formula, symmetry, functional, result
UCu4Ag, F-43m, r2SCAN, largest sphere-integrated spin magnetic moment 2.30 μ_B
orthorhombic MnRhPdCu, #28, r2SCAN, largest sphere-integrated spin magnetic moment 3.90 μ_B
tetragonal Sc2Ti2SbAs, #107, r2SCAN, largest sphere-integrated spin magnetic moment 0.71 μ_B
triclinic C4H12Cu3Mo2N2O10, #2, r2SCAN+U+rVV10, largest sphere-integrated spin magnetic moment 0.66 μ_B
tetragonal NaBaUO4, #107, r2SCAN+U, largest sphere-integrated spin magnetic moment 0.85 μ_B
orthorhombic FeV2Se5, #63, r2SCAN+rVV10, largest sphere-integrated spin magnetic moment 3.01 μ_B; energy of the lowest competing magnetic order relative to the lowest altermagnetic order -132 meV per magnetic atom
Y2MnB6, Pbam, r2SCAN, largest sphere-integrated spin magnetic moment 2.19 μ_B; energy of the lowest competing magnetic order relative to the lowest altermagnetic order -47 meV per magnetic atom
orthorhombic CsLiUS3, #63, r2SCAN+rVV10, largest sphere-integrated spin magnetic moment 1.90 μ_B; energy of the lowest competing magnetic order relative to the lowest altermagnetic order -12 meV per magnetic atom